Within DFT (PBEsol), a substitutional Ta impurity at the Nb site in CuRuNb (space group I4mm, #107) (1 in 9) is found to have a substitution energy of -0.20 eV.
Within vdW-DF-C09, the Ga<sub>4</sub>Ca (010) surface (space group C2/m, #12) (12.1 Å film) is found to have a D(E) averaged from about 0.2 eV below to about 0.2 eV above E<sub>F</sub> of 0.360 states/eV per atom.
Within DFT (PBEsol), CuSr<sub>2</sub>S<sub>3</sub> (space group Immm, #71) is found to have a ΔE<sub>f</sub> of -1.47 eV atom⁻¹.
Within hybrid DFT (HSE06), the ordered Ta<sub>0.5</sub>Nb<sub>0.5</sub>N (10-10) surface (space group P-62m, #189) (14.6 Å film) is found to have a calculated band gap E<sub>g</sub> of 0.00 eV.
The (110) surface of Si2C (space group I41/amd) (5.7 Å film) was studied in hybrid DFT (HSE06), where its calculated band gap E<sub>g</sub> equals 0.00 eV.
Within HSE06+D3, a sheet of As2O3 (space group P21) (1 layer) is found to have a valence band maximum below the vacuum level of 6.83 eV.
Within v2-sregTM, the AgAu<sub>2</sub>SrGe (010) surface (space group Imm2, #44) (9.0 Å film) is found to have a D(E) averaged from about 0.2 eV below to about 0.2 eV above E<sub>F</sub> of 0.429 states/eV per atom.
A substitutional P impurity at the S site (site 2 of 6) in SnMo<sub>3</sub>S<sub>6</sub>Se<sub>2</sub> (space group P3m1, #156) (1 in 18) was studied in hybrid DFT (HSE06) (remark: doubtful: it includes the strain energy of another functional's geometry), where its substitution energy equals 1.69 eV.
Within hybrid DFT (HSE06), As substituting for P in HfP2S6 (space group Fdd2) (1 in 8) is found to have a calculated maximum gap around the Fermi energy of 3.076 eV and a calculated HOMO-LUMO gap of 3.076 eV.
Within optB86b-vdW, the RuNiCaGe<sub>2</sub> (100) surface (space group I-4m2, #119) (6.0 Å film) is found to have a D(E) averaged from about 0.2 eV below to about 0.2 eV above E<sub>F</sub> of 0.699 states/eV per atom.
the ordered InAs<sub>0.4</sub>Sb<sub>0.6</sub> (100) surface (space group C2/m, #12) (11.9 Å film) was studied in hybrid DFT (HSE06) (remark: doubtful: the cells may differ in a second way, such as a distortion that only some of them made, so their differences needn't come from the stated change), where its D(E) averaged from about 0.2 eV below to about 0.2 eV above E<sub>F</sub> equals 0.268 states/eV per atom.
A neutral Ge vacancy (site 3 of 5) in SnGe5Si8 (space group R3m) (42-atom cell, from the pure elements) was studied in hybrid DFT (HSE06) (remark: doubtful: it includes the strain energy of another functional's geometry), where its E<sub>form</sub> equals 1.58 eV.
Within TM, TiAgScSeS<sub>3</sub> (space group C2/m, #12) (remark: doubtful: it includes the strain energy of another functional's geometry) is found to have a ΔH<sub>mix</sub> relative to ScAgTiS<sub>4</sub> (Imma) and ScAgTiSe<sub>4</sub> (Imma) of 5.259 meV per atom.
Ni<sub>2</sub>Y<sub>2</sub>O<sub>5</sub> (space group P4<sub>2</sub>/m, #84) was studied in DFT (r2SCAN), where its Voigt–Reuss–Hill shear modulus equals 72.63 GPa, its isotropic Young's modulus in the Voigt–Reuss–Hill (VRH) scheme equals 191.2 GPa, its elastic stiffness c11 equals 276.9 GPa, its elastic stiffness c12 equals 121.3 GPa, its elastic stiffness c13 equals 94.26 GPa and its elastic stiffness c33 equals 402.4 GPa.
the Pd<sub>3</sub>Pt<sub>5</sub> (110) surface (space group P4/mmm, #123) (5.9 Å film) was studied in optB88-vdW (remark: doubtful: it includes the strain energy of another functional's geometry), where its surface energy σ equals 2.01 J/m2.
the AgAuSc (100) surface (space group P4/nmm, #129) (8.8 Å film) was studied in DFT (PBEsol), where its surface energy σ equals 1.73 J/m2.
A neutral Pt vacancy (next to 8 Pt and 4 Y) in YHfPt6 (space group P4/mmm) (32-atom cell, from the pure elements) was studied in AM05 (remark: doubtful: it includes the strain energy of another functional's geometry), where its E<sub>form</sub> equals 2.20 eV.
Within r²SCAN+rVV10, NiCo<sub>5</sub> (space group P-62m, #189) is found to have a D(E) averaged from about 0.2 eV below to about 0.2 eV above E<sub>F</sub> of 0.789 states/eV per atom, a spin polarisation in the vicinity of the Fermi level of -66.45 % and a maximum site-projected spin moment of 1.863 μ_B.
the Al<sub>2</sub>BaTe<sub>4</sub> (101) surface (space group P4/nbm, #125) (13.1 Å film) was studied in HISS, where its calculated band gap E<sub>g</sub> equals 2.69 eV.
Within HSE06+D3(BJ), Cl substituting for F in PtS4F (space group P-1) (1 in 4) is found to have a calculated maximum gap around the Fermi energy of 2.655 eV and a calculated HOMO-LUMO gap of 2.655 eV.
Within hybrid DFT (HSE06), HgZnSeTe (space group P3m1) is found to have a calculated HOMO-LUMO gap of 0.167 eV.
ordered Mg<sub>0.75</sub>Hg<sub>0.25</sub>Se (space group P-43m, #215) was studied in DD-RSH-CAM, where its calculated maximum gap around the Fermi energy equals 2.862 eV and its calculated HOMO-LUMO gap equals 2.862 eV.
LaAg2Sn (space group P63/mmc) was studied in HSE12, where its calculated band gap E<sub>g</sub> equals 0.00 eV.
Within DFT (r2SCAN), neutral interstitial O in Al<sub>16</sub>Ir<sub>7</sub>Ti<sub>6</sub> (space group Fm-3m, #225) (29-atom cell) is found to have a maximum change in position of a host atom of 0.097 Å.